First-principles data

Crystal; Space group; Case; Method; Remark; Result
Be2HgTe4Zn; Cm; -; PBEsol; doubtful; static dielectric constant κ 12.4
MgZrNi2; Fm-3m; +1.5% shear strain between [001] and [110]; HSE06; -; theoretical band gap Eg 0.00 eV
GaN3Sc2; I4/mmm; -; PBEsol; -; volume 10.7 Å³ per atom
Sr2Fe2OS2Cl2; I4/mmm; -; TM; -; theoretical band gap Eg 0.00 eV
AgCl6CsFrSc; F-43m; -; PBEsol+SOC; -; "hole conductivity effective mass (directional harmonic mean) 0.870 m_0; GH 11.25 GPa; Young's modulus (Voigt–Reuss–Hill average) 30.21 GPa; single-crystal elastic constant C11 45.70 GPa; single-crystal elastic constant C12 24.99 GPa"
Ag2AlCu; P4mm; -; HSE06; -; lowest Γ-point phonon frequency excluding acoustic modes (imaginary reported as negative) 93.14 cm-1
Y2CoCuC; P4/mmm; -; PBEsol; -; "lowest Γ-point phonon frequency excluding acoustic modes (imaginary reported as negative) 45.39 cm-1; e-ph resistivity at 300 K (I ∥ ab) 21.68 μΩ·cm; phonon-limited resistivity along the c axis at 300 K 10.93 μΩ·cm; e-ph coupling constant 0.241; electronic MFP λe (T = 300 K) 10.49 nm"
Ba2Ca3Ge; R-3m; -; SCAN+rVV10; -; volume 39.8 Å³ per atom